crystal & space group & system & method & remark & result \\
\hline
V_O filled by two H in amorphous In-Ga-Zn-O, In:Ga:Zn = 4:1:1 & - & - & r2SCAN & a learned potential made the glass; not checked against measurements; the RPA puts such levels lower in energy & site-to-site variation (standard deviation) of the +2/0 defect level 0.19 eV; SD of the (+2/0) CTL over sites, with any downhill hop taken in both charge states 0.17 eV \\
Ga2O3 (amorphous) & - & Ga atom (neighbours O at 1.87, 1.87 and 1.87 Å; H at 1.64 Å; nearest metal Ga at 3.09 Å; 1.64 Å from the defect) at an O vacancy holding one H (charge 0; as H on metal; the missing O was bonded to 3 Ga; nearest metals Ga at 1.8 Å, Ga at 2.2 Å, Ga at 2.2 Å, Ga at 3.0 Å and Ga at 3.2 Å) & r2SCAN & not checked against measurements; a learned potential made the glass; this method's Ga and In couplings were 30 to 70% too small in two measured radicals; the isotropic part lacks core polarization; this form is never the stable one in HSE06 & ⁶⁹Ga isotropic hyperfine coupling constant 1281 MHz; principal value of A(⁶⁹Ga) with the smallest magnitude 1247 MHz; gallium-69 principal hyperfine parameter A of intermediate magnitude 1249 MHz; largest-magnitude principal component of the gallium-69 hyperfine interaction 1346 MHz \\
cubic nickel monoaluminide (NiAl) & #221 & step (edge ∥ [010]) on the (100) surface (Al termination), unreconstructed, one layer high, from the vicinal (201) surface with terraces 5.7 Å wide, lowest-energy edge termination in PBEsol at midway chemical potentials, whose least coordinated atom is Al with 8 neighbours, with 0.5 fewer Al atoms per period than the crystal and its terraces would have & RPBE on rescaled PBEsol geometries & the same calculation in r2SCAN+rVV10 missed its lab check; not converged with the slab's thickness or the k-mesh; the unreconstructed terrace may be unstable against steps & step formation energy per period at chemical potentials midway between the elemental limits -40 meV; step line energy at the midpoint of the chemical potential range bounded by the pure elements -13.6 meV/Å; step formation energy per period in the Ni-rich limit (μ_Ni of pure Ni) -362 meV; step formation energy per period in the Al-rich limit (μ_Al of pure Al) 282 meV \\
individual Au atom on a free-standing 1H-MoS2 membrane with a defect cut from its upper face by removing one Mo and three S atoms bonded to it & - & - & RPBE on r2SCAN+rVV10 geometries & the same calculation in r2SCAN+rVV10 missed its lab check & binding energy at the most stable site, relative to the free atom (positive = bound) 2.25 eV; energy at the penetration transition state, referenced to the free atom -1.52 eV; ΔE at the most stable site, relative to an adatom on the defect-free sheet -1.92 eV; energy difference between the penetration transition state and an adatom on the pristine sheet, positive if the transition state is higher -1.19 eV \\
O vacancy with added 2 H near the interface of amorphous Al2O3 on β-Ga2O3(-201) & - & 1.1 Å into the β-Ga2O3 from interface 1 & HISS & one site in one model; shallow levels aren't counted; the passivant doesn't stay bonded at the defect; includes a wider rearrangement of the stack & stable charge with the Fermi level at the VBM of β-Ga2O3 4 e; stable charge with the Fermi level at the CBM of β-Ga2O3 2 e \\
α-gallium(III) nitride & - & Mn_Ga–V_Ga, net spin 2 μB at charge -1 and 3 μB at charge -2 & HSE06 & the spin is unsure; may be a broken-symmetry spin state & charge-state transition level (−/2−) referenced to the VBM 1.82 eV; charge-state transition level (−/2−) under the CBM 1.39 eV \\
reaction NiCl(NH2)(g) + e⁻ → NiCl(g) + NH2⁺(g) + 2e⁻ & - & - & PBE0-D3(BJ)//ωB97X-D3(BJ) & not checked against measurements & thermodynamic energy threshold E_thr at 0 K 14.27 eV \\
gas-phase dissociative electron attachment e⁻ + Sn(allyl) → Sn⁻ + allyl & - & - & CCSD(T)//ωB97X-D3(BJ) & not checked against measurements & thermodynamic energy threshold E_thr at 0 K 0.80 eV \\
one V atom on free-standing monolayer 1H-MoS2 with one S vacancy in the upper face & - & where it lands from above & r2SCAN+rVV10 & this method missed its lab check & out-of-plane position relative to the sheet center plane 1.92 angstrom \\
a-InGaZnO4 (cooling rate 3 K/ps) & - & Zn atom (neighbours O at 1.90, 1.92, 2.02 and 2.41 Å; nearest metal In at 3.01 Å; 2.5 Å from the defect) at an O vacancy (charge +2; the missing O was bonded to 2 In and 1 Zn; nearest metals In at 2.2 Å, Zn at 2.5 Å, Ga at 2.9 Å, In at 3.4 Å and Zn at 3.5 Å) & HSE06 ΔSCF on r2SCAN geometries & not checked against measurements; a learned potential made the glass; without the cell's charged background, about 0.2 eV higher per unit of positive charge & Zn 2p core-level binding energy shift relative to the Zn average in the defect-free film 0.74 eV \\
tetragonal CaZn2Al2 & #139 & (110) top surface, current in that plane and perpendicular to [1-10], single crystal with fully diffuse surfaces & r2SCAN + a Boltzmann size-effect model & not checked against measurements; its bulk resistivity comes from a calculation that missed its lab check & ρ(295 K) of a square wire, w = h = 5 nm 26.2 micro-ohm cm; ρ(295 K) of a square wire, w = h = 10 nm 19.0 micro-ohm cm; ρ(295 K) of a square wire, w = h = 20 nm 14.9 micro-ohm cm \\
cubic titanium monocarbide & - & In_Ti defect & RPBE & not checked against measurements & relaxation volume 7.9 Å^3; biaxial strain coefficient of the formation energy, (001) plane, tensile strain positive -178 meV/%; ∂E_form/∂ε for [100] uniaxial loading with free lateral relaxation, tensile strain positive -71 meV/% \\
m-phase HfO2 (P21/c) with a tin content of 6.25% of all cations & - & clamped to the polar phase's (111) plane at +2% biaxial strain, in its own lowest orientation, one quasi-random Hf30Sn2O64 cell & r2SCAN+rVV10 & not checked against measurements & shortest cell edge in the pseudocubic setting 4.935 angstrom; b_pc (a_pc ≤ b_pc ≤ c_pc) 5.100 angstrom; largest of the three pseudocubic cell lengths 5.294 angstrom \\
gaseous SiFBrI & - & name: bromofluoroiodosilyl radical & CCSD(T)//ωB97X-D3(BJ) & - & adiabatic ionisation energy 7.68 eV \\
conversion of adsorbed CHCCH and adsorbed oxygen into adsorbed CHCC and adsorbed OH on Mo(321) & - & - & harmonic transition-state theory on RPBE//rev-vdW-DF2 & - & 200 °C forward rate constant per site at unit coverages, log10(k/s⁻¹) 0.1; 300 °C forward rate constant per site at unit coverages, log10(k/s⁻¹) 2.4; 400 °C forward rate constant per site at unit coverages, log10(k/s⁻¹) 4.0; 300 °C reverse rate constant per site at unit coverages, log10(k/s⁻¹) 3.1 \\
wurtzite zinc(II) oxide & - & Li_Zn defect, net spin 1 μB at charge 0 and 0 μB at charge -1 & DD-r2SCAN & this level is far from its measurements; such barriers missed their lab check, and real ones can be far lower & classical electron capture barrier at charge 0 from the configuration coordinate diagram 0.45 eV \\
polar orthorhombic (Pca21) ZrO2 with Gd on 18.8% of the cation sites and compensating vacancies on 4.69% of the O sites & - & stress-free, one quasi-random Zr26Gd6O61 cell & HSE06 & the polar phase is strongly distorted; a more distorted form of the stress-free polar phase is lower & mean static dielectric constant at fixed strain 27.4; low-frequency dielectric constant along [100], the long axis, at constant strain 23.8; clamped static relative permittivity along b 26.5; ε_cc(0) at fixed strain, c being the polar axis 32.1 \\
HBr adspecies on the Si termination of C54 TiSi2(111) & - & - & optB88-vdW//rev-vdW-DF2 & the same calculation in rev-vdW-DF2 missed its lab check & surface binding energy of the adsorbate, E_b (negative if bound) -0.29 eV \\
Al(C2H5)F* dissociation into AlF* and C2H5* on the Al/Rh-terminated RhAl(110) surface & - & - & rev-vdW-DF2 & - & d_TS(Al-C), breaking bond 2.56 angstrom; imaginary frequency of the transition state (magnitude, rigid slab) 149 cm^-1; net charge on the adsorbate at the saddle point (Bader partitioning) 0.33 e; ΔE_ZPE‡ for the forward reaction -0.05 eV \\
amorphous In-Ga-Zn oxide (In:Ga:Zn = 1:1:2) & - & O atom (bonded to 4 Zn; 3.48 Å from the defect) at an O vacancy (charge +2; the missing O was bonded to 1 Ga and 2 Zn; nearest metals Zn at 1.9 Å, Zn at 2.1 Å, Ga at 2.6 Å, Ga at 3.1 Å and Zn at 3.2 Å) & LAK on r2SCAN geometries & such values missed their lab check; a learned potential made the glass & ¹⁷O quadrupolar coupling constant C_Q -1.70 MHz \\
amorphous phase of SiO2 & - & reaction Si-O + HCl → Si-Cl + H-O of one molecule with one Si-O bond, at one 1.62 Å bond picked for a low transition state, with the attacked Si bonded to 4 O, and the leaving O to 2 Si at an angle of 128° to the bond, in the product & r2SCAN+rVV10 & a learned potential made the glass & r(Si_attacked–O_leaving) 2.75 angstrom; r(Si_attacked–Cl_molecule) 2.04 angstrom; distance between the Cl of the molecule and the transferred H 2.79 angstrom; interatomic distance between the departing O and the migrating H 0.97 angstrom \\
4H-silicon carbide & - & Zn_Si defect, 4H polytype, charge 0, spin 1, on the hexagonal site of Si, about Cs symmetry, nucleus: Si with 4 C at 1.85 to 1.89 Å, 1.85 Å from the atom with the most spin, mean of 2 alike & HSE06 & the isotropic part lacks core polarization & ²⁹Si isotropic hf coupling (A_xx + A_yy + A_zz)/3 11.0 MHz; axial component b of the ²⁹Si hyperfine tensor (A∥ = a + 2b) -0.40 MHz \\
aqueous-phase hydrolytic Si–Br bond scission facilitated by NH3 in the Si(SiH3)3–Br cluster representing a halogen-etched Si surface & - & 3 further explicit waters, etchant at 1 mol/L, direct path with no adduct & r2SCAN-D4/SMD//B3LYP-D4 & this method missed its lab check; the change with temperature is unreliable; rough, as its top isn't a saddle & log10 of the Eyring rate constant per bond (s⁻¹) at 80 °C and 1 M etchant 6.7 \\
removal of one bromine atom from an isolated SnBr3 molecule to leave SnBr2 & - & - & ωB97M-V//ωB97X-D3(BJ) & not checked against measurements & dissociation energy at 0 K 1.38 eV \\